Relaxed structures from a DFT study of the C11b MoSi2(110) / 4 atomic planes of bcc W(110) / C11b MoSi2(110) junction

They can include metastable forms and reference structures, such as a clean host or a free molecule. Learned potentials proposed many of the starting structures, and made any amorphous part.

The stack (40 Mo, 80 Si and 40 W atoms), relaxed in r2SCAN under constraints:
160
Lattice="4.5054 0 0 -0.0284 15.7304 0 0 0 43" pbc="T T F"
Si 1.112 0.647 6.5
Mo 3.376 1.966 6.5
Si 1.133 3.286 6.5
Si 3.358 4.579 6.5
Mo 1.116 5.899 6.5
Si 3.379 7.218 6.5
Si 1.098 8.512 6.5
Mo 3.361 9.831 6.5
Si 1.119 11.151 6.5
Si 3.344 12.445 6.5
Mo 1.102 13.764 6.5
Si 3.365 15.084 6.5
Mo 0 0 8.764
Si 2.263 1.319 8.764
Si 4.488 2.613 8.764
Mo 2.246 3.933 8.764
Si 0.003 5.252 8.764
Si 2.228 6.546 8.764
Mo -0.014 7.865 8.764
Si 2.249 9.185 8.764
Si 4.474 10.478 8.764
Mo 2.231 11.798 8.764
Si -0.011 13.117 8.764
Si 2.214 14.411 8.764
Si 1.12 0.65 11.029
Mo 3.386 1.967 11.01
Si 1.143 3.284 11.041
Si 3.372 4.578 11.037
Mo 1.122 5.9 11.017
Si 3.378 7.214 11.027
Si 1.099 8.516 11.027
Mo 3.356 9.83 11.017
Si 1.105 11.152 11.037
Si 3.334 12.446 11.04
Mo 1.091 13.762 11.01
Si 3.357 15.08 11.029
Mo 4.505 0.001 13.265
Si 2.276 1.322 13.283
Si 0.021 2.621 13.295
Mo 2.273 3.929 13.287
Si 0.021 5.244 13.305
Si 2.26 6.544 13.284
Mo -0.013 7.864 13.284
Si 2.218 9.185 13.285
Si 4.457 10.485 13.306
Mo 2.204 11.8 13.289
Si 4.455 13.108 13.296
Si 2.201 14.407 13.282
Si 1.175 0.631 15.541
Mo 3.457 1.929 15.48
Mo 1.202 5.885 15.472
Si 3.429 7.172 15.547
Mo 3.277 9.843 15.472
Mo 1.016 13.803 15.477
Si 3.297 15.098 15.54
Si 1.053 8.556 15.551
Si 1.252 3.257 15.656
Si 3.484 4.586 15.658
Si 0.994 11.139 15.657
Si 3.223 12.471 15.656
W 2.246 7.851 17.76
W 4.47 15.719 17.794
W 2.187 1.57 17.881
W 4.407 3.162 17.918
W 2.158 4.692 17.923
W 4.459 6.274 17.876
W 0.031 9.433 17.883
W 2.327 11.015 17.924
W 0.073 12.545 17.913
W 2.28 14.136 17.875
W 4.447 1.56 20.101
W 2.184 3.13 20.125
W 4.445 4.715 20.128
W 2.214 6.284 20.105
W 0.002 7.849 20.085
W 2.29 9.417 20.099
W 0.045 10.994 20.124
W 2.289 12.579 20.126
W 0.008 14.142 20.104
W 2.21 15.713 20.094
W 2.194 1.549 22.331
W 4.44 3.134 22.331
W 0.039 9.413 22.327
W 2.298 10.997 22.328
W 2.194 4.71 22.351
W 4.483 6.28 22.368
W 2.271 7.845 22.351
W 0.035 12.568 22.35
W 2.243 14.145 22.361
W 4.445 15.718 22.355
W 2.162 3.113 24.523
W 2.325 9.436 24.542
W 0.072 10.965 24.524
W 4.409 1.584 24.558
W 4.455 4.698 24.563
W 0.024 7.855 24.584
W 2.292 12.56 24.567
W 2.173 15.725 24.585
W 2.241 6.271 24.693
W -0.02 14.136 24.66
Si 1.259 1.596 26.807
Si 3.473 2.941 26.802
Si 0.99 9.494 26.8
Si 3.237 10.813 26.8
Si 3.416 5.525 26.902
Si 1.04 6.909 26.904
Si 3.314 13.446 26.914
Si 1.162 14.712 26.911
Mo 3.465 0.272 26.986
Mo 1.193 4.235 26.976
Mo 3.272 8.195 26.99
Mo 1.028 12.146 26.967
Si 0.02 3.592 29.148
Si 0.026 0.968 29.161
Mo 2.273 2.278 29.165
Si 2.256 4.892 29.167
Mo 4.49 6.211 29.17
Si 2.216 7.533 29.172
Si 4.457 8.833 29.151
Mo 2.205 10.149 29.168
Si 4.46 11.456 29.158
Si 2.204 12.755 29.171
Mo -0.025 14.074 29.19
Si 2.25 15.399 29.174
Mo 3.388 0.315 31.444
Si 1.144 1.631 31.416
Si 3.373 2.925 31.418
Mo 1.122 4.247 31.437
Si 3.379 5.561 31.427
Si 1.099 6.863 31.428
Mo 3.356 8.177 31.438
Si 1.107 9.5 31.418
Si 3.336 10.793 31.415
Mo 1.093 12.11 31.445
Si 3.36 13.427 31.425
Si 1.093 14.726 31.427
Si 4.49 0.96 33.691
Mo 2.247 2.279 33.691
Si 0.005 3.599 33.691
Si 2.23 4.893 33.691
Mo 4.493 6.212 33.691
Si 2.251 7.531 33.691
Si 4.475 8.825 33.691
Mo 2.233 10.145 33.691
Si -0.009 11.464 33.691
Si 2.216 12.758 33.691
Mo 4.479 14.077 33.691
Si 2.237 15.397 33.691
Mo 3.377 0.313 35.955
Si 1.135 1.633 35.955
Si 3.36 2.926 35.955
Mo 1.117 4.246 35.955
Si 3.381 5.565 35.955
Si 1.1 6.859 35.955
Mo 3.363 8.178 35.955
Si 1.121 9.498 35.955
Si 3.346 10.792 35.955
Mo 1.103 12.111 35.955
Si 3.367 13.43 35.955
Si 1.086 14.724 35.955

The stack (40 Mo, 80 Si and 40 W atoms), relaxed in r2SCAN under constraints:
160
Lattice="4.5054 0 0 -0.0284 15.7304 0 0 0 43" pbc="T T F"
Si 1.112 0.647 6.5
Mo 3.376 1.966 6.5
Si 1.133 3.286 6.5
Si 3.358 4.579 6.5
Mo 1.116 5.899 6.5
Si 3.379 7.218 6.5
Si 1.098 8.512 6.5
Mo 3.361 9.831 6.5
Si 1.119 11.151 6.5
Si 3.344 12.445 6.5
Mo 1.102 13.764 6.5
Si 3.365 15.084 6.5
Mo 0 0 8.764
Si 2.263 1.319 8.764
Si 4.488 2.613 8.764
Mo 2.246 3.933 8.764
Si 0.003 5.252 8.764
Si 2.228 6.546 8.764
Mo -0.014 7.865 8.764
Si 2.249 9.185 8.764
Si 4.474 10.478 8.764
Mo 2.231 11.798 8.764
Si -0.011 13.117 8.764
Si 2.214 14.411 8.764
Si 1.113 0.651 11.027
Mo 3.369 1.965 11.017
Si 1.119 3.287 11.037
Si 3.348 4.581 11.04
Mo 1.105 5.897 11.01
Si 3.371 7.215 11.028
Si 1.106 8.515 11.028
Mo 3.372 9.833 11.01
Si 1.128 11.15 11.04
Si 3.357 12.444 11.037
Mo 1.107 13.765 11.017
Si 3.364 15.08 11.027
Mo 0 0 13.283
Si 2.232 1.321 13.284
Si 4.47 2.621 13.306
Mo 2.217 3.937 13.288
Si 4.468 5.243 13.295
Si 2.214 6.544 13.281
Mo -0.014 7.866 13.263
Si 2.262 9.188 13.281
Si 0.008 10.488 13.295
Mo 2.259 11.795 13.288
Si 0.006 13.11 13.306
Si 2.244 14.411 13.284
Si 1.062 0.693 15.549
Mo 3.288 1.981 15.47
Mo 1.03 5.939 15.476
Si 3.312 7.236 15.538
Si 1.165 8.497 15.539
Mo 3.447 9.792 15.475
Mo 1.188 13.752 15.47
Si 3.413 15.039 15.549
Si 1.007 3.278 15.659
Si 3.235 4.608 15.655
Si 1.242 11.123 15.653
Si 3.469 12.454 15.658
W 2.253 0.003 17.758
W -0.014 7.868 17.793
W 0.039 1.578 17.881
W 2.341 3.164 17.921
W 0.091 4.693 17.911
W 2.304 6.286 17.877
W 2.174 9.45 17.876
W 4.386 11.044 17.909
W 2.136 12.573 17.921
W 4.438 14.159 17.881
W 0 0.003 20.09
W 2.296 1.568 20.101
W 0.058 3.142 20.124
W 2.312 4.729 20.122
W 0.04 6.296 20.1
W 2.239 7.868 20.096
W 4.438 9.441 20.099
W 2.166 11.008 20.121
W 4.42 12.595 20.123
W 2.182 14.168 20.101
W 2.311 3.141 22.329
W 0.059 4.729 22.331
W 4.418 11.007 22.33
W 2.167 12.595 22.329
W 2.253 0.003 22.362
W 0.043 1.568 22.351
W 2.293 6.296 22.353
W -0.014 7.869 22.356
W 2.185 9.441 22.352
W 4.434 14.168 22.351
W 0.087 3.163 24.53
W 2.344 4.693 24.545
W 2.133 11.043 24.539
W 4.388 12.572 24.533
W 2.291 1.577 24.57
W 0.05 6.286 24.577
W 4.426 9.449 24.575
W 2.184 14.158 24.573
W 4.504 0.004 24.694
W 2.239 7.869 24.659
Si 3.262 3.289 26.794
Si 0.981 4.621 26.799
Si 3.493 11.136 26.798
Si 1.218 12.464 26.794
Si 3.318 0.703 26.903
Si 1.057 7.246 26.914
Si 3.416 8.508 26.915
Si 1.163 15.049 26.903
Mo 1.037 1.991 26.981
Mo 3.282 5.951 26.978
Mo 1.194 9.804 26.975
Mo 3.442 13.762 26.984
Si 2.218 2.632 29.147
Si 2.26 13.121 29.147
Mo 2.253 0.012 29.17
Si 4.486 1.332 29.168
Mo 4.471 3.948 29.164
Si 2.215 5.255 29.158
Si 4.467 6.555 29.171
Mo 2.238 7.877 29.189
Si 0.009 9.199 29.171
Si 2.261 10.499 29.157
Mo 0.007 11.805 29.165
Si -0.007 14.422 29.169
Si 3.366 0.662 31.425
Mo 1.117 1.976 31.436
Si 3.372 3.298 31.416
Si 1.096 4.592 31.413
Mo 3.358 5.908 31.443
Si 1.119 7.226 31.424
Si 3.359 8.526 31.424
Mo 1.119 9.844 31.443
Si 3.381 11.161 31.413
Si 1.105 12.454 31.416
Mo 3.361 13.776 31.436
Si 1.112 15.091 31.425
Mo 2.253 0.011 33.689
Si 0.011 1.33 33.689
Si 2.236 2.624 33.689
Mo -0.007 3.943 33.689
Si 2.257 5.263 33.689
Si 4.481 6.557 33.689
Mo 2.239 7.876 33.689
Si -0.003 9.195 33.689
Si 2.221 10.489 33.689
Mo -0.021 11.809 33.689
Si 2.242 13.128 33.689
Si 4.467 14.422 33.689
Si 3.365 0.658 35.953
Mo 1.123 1.977 35.953
Si 3.386 3.297 35.953
Si 1.106 4.59 35.953
Mo 3.369 5.91 35.953
Si 1.127 7.229 35.953
Si 3.351 8.523 35.953
Mo 1.109 9.842 35.953
Si 3.372 11.162 35.953
Si 1.091 12.456 35.953
Mo 3.355 13.775 35.953
Si 1.112 15.094 35.953

The stack (40 Mo, 80 Si and 40 W atoms), relaxed in r2SCAN under constraints:
160
Lattice="4.5054 0 0 -0.0284 15.7304 0 0 0 43" pbc="T T F"
Si 1.112 0.647 6.5
Mo 3.376 1.966 6.5
Si 1.133 3.286 6.5
Si 3.358 4.579 6.5
Mo 1.116 5.899 6.5
Si 3.379 7.218 6.5
Si 1.098 8.512 6.5
Mo 3.361 9.831 6.5
Si 1.119 11.151 6.5
Si 3.344 12.445 6.5
Mo 1.102 13.764 6.5
Si 3.365 15.084 6.5
Mo 0 0 8.764
Si 2.263 1.319 8.764
Si 4.488 2.613 8.764
Mo 2.246 3.933 8.764
Si 0.003 5.252 8.764
Si 2.228 6.546 8.764
Mo -0.014 7.865 8.764
Si 2.249 9.185 8.764
Si 4.474 10.478 8.764
Mo 2.231 11.798 8.764
Si -0.011 13.117 8.764
Si 2.214 14.411 8.764
Si 1.124 0.647 11.032
Mo 3.383 1.971 11.017
Si 1.138 3.285 11.031
Si 3.364 4.584 11.034
Mo 1.114 5.901 11.022
Si 3.37 7.219 11.035
Si 1.091 8.515 11.033
Mo 3.353 9.83 11.014
Si 1.109 11.154 11.028
Si 3.345 12.452 11.035
Mo 1.104 13.766 11.01
Si 3.368 15.081 11.038
Si 2.278 1.315 13.29
Si 0.023 2.615 13.284
Mo 2.253 3.943 13.296
Si -0.006 5.255 13.307
Si 2.227 6.552 13.31
Mo 4.477 7.863 13.296
Si 2.206 9.187 13.285
Si 4.46 10.486 13.281
Mo 2.219 11.813 13.27
Si -0.014 13.12 13.294
Si 2.23 14.418 13.299
Mo -0.009 15.721 13.28
Mo 3.467 1.937 15.443
Mo 3.27 9.875 15.441
Mo 1.098 5.909 15.524
Mo 1.122 13.756 15.53
Si 1.233 0.647 15.614
Si 1.229 3.21 15.582
Si 3.373 4.604 15.584
Si 3.33 7.207 15.608
Si 0.985 8.594 15.6
Si 1.012 11.158 15.58
Si 3.34 12.431 15.573
Si 3.407 15.09 15.612
W 4.469 3.645 17.787
W 2.282 8.305 17.816
W 2.247 11.505 17.822
W 4.453 0.454 17.857
W 2.223 2.043 17.868
W 2.246 5.187 17.934
W 0.005 6.772 17.947
W 0 9.908 17.865
W 4.46 13.049 17.946
W 2.195 14.655 17.965
W 2.231 0.48 20.131
W 4.483 2.047 20.098
W 2.242 3.61 20.105
W 0.002 5.188 20.12
W 2.245 6.768 20.126
W -0.007 8.348 20.115
W 2.241 9.907 20.096
W 4.476 11.479 20.117
W 2.205 13.06 20.135
W 4.46 14.629 20.143
W 0.001 3.611 22.343
W 2.249 5.193 22.331
W -0.002 6.762 22.338
W 4.465 13.053 22.347
W 4.496 0.481 22.368
W 2.254 2.044 22.376
W 2.233 8.343 22.355
W 4.469 9.914 22.376
W 2.212 11.473 22.358
W 2.203 14.633 22.353
W 0.008 5.167 24.508
W 2.247 6.773 24.527
W 2.201 13.049 24.526
W 4.465 14.633 24.539
W 0.009 2.047 24.606
W 2.284 3.637 24.62
W 4.462 8.316 24.649
W 2.204 9.913 24.607
W 2.27 0.444 24.685
W 4.429 11.515 24.659
Si 1.003 0.87 26.89
Si 1.001 3.433 26.863
Si 3.307 4.719 26.862
Mo 1.086 6.052 26.942
Si 3.373 7.378 26.899
Si 1.194 8.652 26.89
Si 1.219 11.215 26.874
Si 3.378 12.603 26.867
Mo 1.104 13.901 26.949
Si 3.335 15.206 26.888
Mo 3.272 2.143 27.03
Mo 3.441 9.935 27.032
Mo 4.486 0.134 29.177
Si 2.21 1.462 29.189
Si 4.461 2.762 29.184
Mo 2.215 4.087 29.194
Si 4.482 5.391 29.174
Si 2.22 6.688 29.178
Mo -0.014 7.995 29.202
Si 2.251 9.322 29.192
Si 0 10.621 29.188
Mo 2.233 11.945 29.177
Si -0.022 13.256 29.163
Si 2.21 14.553 29.166
Si 1.096 0.79 31.442
Si 1.111 3.429 31.441
Si 3.344 4.725 31.435
Si 3.366 7.354 31.438
Si 1.097 8.652 31.445
Si 1.114 11.291 31.44
Si 3.341 12.587 31.438
Si 3.347 15.222 31.439
Mo 3.356 2.104 31.456
Mo 1.102 6.04 31.463
Mo 3.359 9.976 31.459
Mo 1.091 13.906 31.451
Mo 4.494 0.141 33.709
Si 2.252 1.46 33.709
Si 4.477 2.754 33.709
Mo 2.235 4.073 33.709
Si -0.008 5.393 33.709
Si 2.217 6.687 33.709
Mo 4.48 8.006 33.709
Si 2.238 9.325 33.709
Si 4.463 10.619 33.709
Mo 2.22 11.939 33.709
Si -0.022 13.258 33.709
Si 2.203 14.552 33.709
Si 1.101 0.788 35.973
Mo 3.365 2.107 35.973
Si 1.122 3.427 35.973
Si 3.347 4.72 35.973
Mo 1.105 6.04 35.973
Si 3.368 7.359 35.973
Si 1.087 8.653 35.973
Mo 3.35 9.972 35.973
Si 1.108 11.292 35.973
Si 3.333 12.585 35.973
Mo 1.091 13.905 35.973
Si 3.354 15.224 35.973

One of the parted halves (20 Mo, 40 Si and 40 W atoms), relaxed in r2SCAN with the first 24 atoms held:
100
Lattice="4.5054 0 0 -0.0284 15.7304 0 0 0 43" pbc="T T F"
Si 1.112 0.647 6.5
Mo 3.376 1.966 6.5
Si 1.133 3.286 6.5
Si 3.358 4.579 6.5
Mo 1.116 5.899 6.5
Si 3.379 7.218 6.5
Si 1.098 8.512 6.5
Mo 3.361 9.831 6.5
Si 1.119 11.151 6.5
Si 3.344 12.445 6.5
Mo 1.102 13.764 6.5
Si 3.365 15.084 6.5
Mo 0 0 8.764
Si 2.263 1.319 8.764
Si 4.488 2.613 8.764
Mo 2.246 3.933 8.764
Si 0.003 5.252 8.764
Si 2.228 6.546 8.764
Mo -0.014 7.865 8.764
Si 2.249 9.185 8.764
Si 4.474 10.478 8.764
Mo 2.231 11.798 8.764
Si -0.011 13.117 8.764
Si 2.214 14.411 8.764
Si 1.121 0.65 11.029
Mo 3.386 1.968 11.01
Si 1.143 3.284 11.04
Si 3.372 4.579 11.037
Mo 1.122 5.901 11.017
Si 3.379 7.215 11.029
Si 1.1 8.516 11.029
Mo 3.356 9.83 11.017
Si 1.106 11.152 11.037
Si 3.336 12.446 11.04
Mo 1.092 13.763 11.01
Si 3.359 15.08 11.029
Mo 0.002 0 13.264
Si 2.278 1.322 13.281
Si 0.024 2.621 13.294
Mo 2.274 3.929 13.287
Si 0.022 5.245 13.305
Si 2.259 6.544 13.288
Mo -0.013 7.865 13.288
Si 2.22 9.186 13.287
Si 4.459 10.485 13.305
Mo 2.206 11.802 13.287
Si 4.458 13.109 13.296
Si 2.203 14.408 13.282
Si 1.183 0.632 15.544
Mo 3.461 1.929 15.475
Mo 1.2 5.881 15.474
Mo 3.279 9.85 15.472
Mo 1.023 13.801 15.478
Si 3.303 15.099 15.544
Si 1.256 3.251 15.648
Si 3.43 7.171 15.556
Si 1.049 8.559 15.556
Si 3.48 4.59 15.654
Si 1 11.14 15.656
Si 3.23 12.476 15.651
W 0.005 0.008 17.792
W 2.245 7.874 17.758
W 2.208 1.592 17.878
W 4.422 3.184 17.908
W 2.175 4.715 17.928
W 4.47 6.299 17.887
W 0.019 9.451 17.885
W 2.315 11.034 17.924
W 0.066 12.565 17.915
W 2.281 14.156 17.88
W 2.259 0.009 20.094
W 4.477 1.587 20.101
W 2.212 3.151 20.126
W 4.465 4.733 20.127
W 2.219 6.305 20.107
W -0.007 7.875 20.092
W 2.271 9.444 20.107
W 0.025 11.016 20.128
W 2.278 12.598 20.127
W 0.012 14.162 20.103
W 0.007 0.009 22.35
W 2.24 1.579 22.355
W 4.481 3.155 22.361
W 2.227 4.728 22.361
W 4.486 6.304 22.358
W 2.246 7.874 22.353
W 0.006 9.445 22.358
W 2.264 11.02 22.362
W 0.01 12.594 22.362
W 2.25 14.17 22.356
W 2.26 0.01 24.521
W 4.501 1.576 24.518
W 2.241 3.152 24.523
W 4.489 4.731 24.521
W 2.241 6.305 24.519
W -0.006 7.874 24.526
W 2.252 9.444 24.519
W 0.003 11.017 24.522
W 2.251 12.596 24.523
W -0.01 14.173 24.519

One of the parted halves (20 Mo and 40 Si atoms), relaxed in r2SCAN with the first 24 atoms held:
60
Lattice="4.5054 0 0 -0.0284 15.7304 0 0 0 43" pbc="T T F"
Si 4.49 0.96 33.691
Mo 2.247 2.279 33.691
Si 0.005 3.599 33.691
Si 2.23 4.893 33.691
Mo 4.493 6.212 33.691
Si 2.251 7.531 33.691
Si 4.475 8.825 33.691
Mo 2.233 10.145 33.691
Si -0.009 11.464 33.691
Si 2.216 12.758 33.691
Mo 4.479 14.077 33.691
Si 2.237 15.397 33.691
Mo 3.377 0.313 35.955
Si 1.135 1.633 35.955
Si 3.36 2.926 35.955
Mo 1.117 4.246 35.955
Si 3.381 5.565 35.955
Si 1.1 6.859 35.955
Mo 3.363 8.178 35.955
Si 1.121 9.498 35.955
Si 3.346 10.792 35.955
Mo 1.103 12.111 35.955
Si 3.367 13.43 35.955
Si 1.086 14.724 35.955
Si 1.141 1.645 26.912
Si 3.343 2.918 26.911
Si 3.389 5.578 26.91
Si 1.083 6.849 26.911
Si 1.129 9.513 26.908
Si 3.327 10.781 26.908
Si 3.374 13.444 26.909
Si 1.067 14.715 26.908
Mo 3.371 0.317 26.997
Mo 1.112 4.247 26.997
Mo 3.358 8.179 26.996
Mo 1.097 12.114 26.997
Si 4.482 0.96 29.145
Si 0.004 3.603 29.146
Si 2.223 4.892 29.145
Si 2.25 7.535 29.145
Si 4.468 8.824 29.144
Si -0.01 11.467 29.145
Si 2.208 12.757 29.144
Si 2.235 15.4 29.145
Mo 2.243 2.281 29.19
Mo 4.489 6.213 29.19
Mo 2.229 10.146 29.19
Mo 4.474 14.079 29.19
Mo 3.375 0.314 31.439
Si 1.127 1.629 31.425
Si 3.364 2.931 31.425
Mo 1.116 4.246 31.439
Si 3.373 5.562 31.425
Si 1.105 6.863 31.425
Mo 3.361 8.179 31.439
Si 1.113 9.494 31.425
Si 3.35 10.796 31.424
Mo 1.101 12.111 31.439
Si 3.358 13.427 31.425
Si 1.09 14.729 31.425
